Q: What does transition-state theory on r2SCAN+rVV10 give for tetrakis(dimethylamido)hafnium adsorbed on a full inhibitor layer of butylphosphonic acid (bound by BuPO3H2 → PC4H10O3* + H*; 2.8 per nm²), less one molecule per cell, on native oxide of Co metal (wurtzite CoO(0001) model, 5.7 bridging OH groups per nm²) (1.40 nm² cell) (remark: not checked against measurements; with estimated vibrations)?
A: The Arrhenius desorption activation energy of the intact molecule at 250 °C is 1.03 eV, the log10 of the desorption prefactor of the molecularly adsorbed species in s⁻¹ at 250 °C is 22.3, the log10 of the molecular desorption rate constant in s⁻¹ at 150 °C is 10.0 and the log10 of the molecular desorption rate constant in s⁻¹ at 250 °C is 12.3.

Q: What does transition-state theory on r2SCAN+rVV10 give for MoCl5 adsorbed on a full inhibitor layer of (dimethylamino)trimethylsilane (bound by SiMe3(NMe2) + H* → SiC3H9* + C2H7N; 3.3 per nm²), less one molecule per cell, on Si0.5Ge0.5(100) with OH on each dimer's Si and H on its Ge, on alternate sides of the row (1.22 nm² cell) (remark: not checked against measurements; an electron may have moved between the precursor and the surface; one random arrangement of the alloy; with estimated vibrations)?
A: The Arrhenius desorption activation energy of the intact molecule at 400 °C is 0.98 eV, the log10 of the desorption prefactor of the molecularly adsorbed species in s⁻¹ at 400 °C is 16.4, the log10 of the molecular desorption rate constant in s⁻¹ at 250 °C is 6.9, the log10 of the molecular desorption rate constant in s⁻¹ at 400 °C is 9.1 and the log10 of the molecular desorption rate constant in s⁻¹ at 550 °C is 10.4.